Simulation summary

Calculations on TiOsCoGa (space group F-43m) with HSEsol (remark: without LO-TO splitting) yield a highest Γ-point phonon frequency of 288 cm^-1. Calculations on W5Mo4 (space group I4/mmm) (-1% biaxial strain in the (100) plane) with PBEsol (remark: without LO-TO splitting) yield a highest Γ-point phonon frequency of 257 cm^-1. With PET-MAD-S 1.6 (machine-learned potential), we obtain for MoP2 (space group Fd-3m) a Hill shear modulus of 2.66 GPa, a Hill-averaged Young's modulus of 7.83 GPa, an elastic stiffness constant C11 of 48.78 GPa, an elastic stiffness constant C12 of 44.62 GPa, an elastic stiffness constant C44 of 3.14 GPa and an isotropic Poisson ratio (VRH) of 0.472. Calculations on Hf2PTe2 (space group C2/m) with BEEF-vdW yield a density of states N(E) averaged over approximately EF ± 0.4 eV of 0.332 states/eV per atom. Calculations on Cs2LiNaS2 (space group C2/m) with LDA yield a computed band gap of 1.84 eV. Calculations on AlInS3 (space group R3c) with PBEsol yield an enthalpy of formation of -0.83 eV atom⁻¹. Calculations on Sr2AuAs (space group R3m) with vdW-DF3-opt1 yield an enthalpy of formation of -0.91 eV atom⁻¹. With PET-OMAD-S (machine-learned potential), we obtain for B19 RhMo a lowest Γ-point phonon frequency excluding acoustic modes (imaginary reported as negative) of 88.83 cm^-1. With MS2, we obtain for Ni3W (space group P6_3/mmc) (remark: doubtful: it includes the strain energy of another functional's geometry) an enthalpy of formation of 0.01 eV atom⁻¹. With PBEsol, we obtain for GaYSc6O12 (space group R-3) an enthalpy of formation of -3.40 eV atom⁻¹. Calculations on Pb4Ge2SeTe5 (space group P3m1) with PET-OMat-S (machine-learned potential) yield a volume of 32.3 Å³/atom. Calculations on Ba2HfS2Se2 (space group I4/mmm) (-1.2% biaxial strain in the (001) plane) with rVV10+SOC (remark: without LO-TO splitting) yield a highest Γ-point phonon frequency of 366 cm^-1.